Q: What does r2SCAN on HSE06 geometries give for the V_Ga–Sn_Ga center in wurtzite gallium nitride (charge -1, spin 1/2, about C1 symmetry, nucleus: N with 3 Ga at 1.92 to 1.93 Å, with the most spin) (remark: in a test radical the isotropic part was over 25% off the all-electron value)?
A: The isotropic ¹⁴N hyperfine coupling a is 61.2 MHz and the axial ¹⁴N hyperfine coupling b (A∥ = a + 2b) is 37.1 MHz.

Q: What does r2SCAN on HSE06 geometries give for C on N's site next to P on Si's site in beta-Si3N4 [P63/m] (charge -1, spin 1/2, on the N site with 3 Si at a mean 1.74 Å, about Cs symmetry, nucleus: N with 2 Si at 1.68 to 1.71 Å and 1 P at 1.82 Å, 1.82 Å from the atom with the most spin, mean of 2 alike) (remark: this charge is never the stable one; in a test radical the isotropic part was over 25% off the all-electron value)?
A: The isotropic ¹⁴N hyperfine coupling a is 100 MHz and the axial ¹⁴N hyperfine coupling b (A∥ = a + 2b) is 5.93 MHz.